{"formula": "BiSbSe2Te", "case": "two-dimensional (2D) nanosheet", "xc": "LDA", "VBM depth below vacuum [eV]": 5.70}
{"formula": "hexagonal TiB2", "xc": "PBE", "DOS near EF (about ±0.4 eV) [states/eV per atom]": 0.131}
{"formula": "GeSb2Te4", "case": "two-dimensional (2D) nanosheet", "xc": "rev-vdW-DF2", "computed Eg^dir [eV]": 0.560}
{"formula": "MgCdPbZnTe4", "sg": "Cm, #8", "case": "1:1 superlattice", "xc": "PBE", "remark": "doubtful", "orientationally averaged effective hole mass (harmonic average) [m_e]": 0.851}
{"formula": "AlPS2Se2", "sg": "P-4", "xc": "LDA", "orientationally averaged effective hole mass (harmonic average) [m_e]": 0.912}
{"formula": "Cs2SnGeBr6", "sg": "P4/mmm", "case": "1 + 1 superlattice", "xc": "r2SCAN", "heat of formation [eV atom⁻¹]": -1.39}
{"formula": "Ta2Zr2Si3Ge", "sg": "Pm, #6", "xc": "LDA", "DOS near EF (about ±0.4 eV) [states/eV per atom]": 0.461}
{"formula": "NbSeTe", "case": "sheet, two layers, turned 180°, Se over a hollow", "xc": "LDA", "DOS near EF (about ±0.2 eV) [states/eV per atom]": 0.966, "bilayer E_bind per unit area [J/m^2]": 0.363}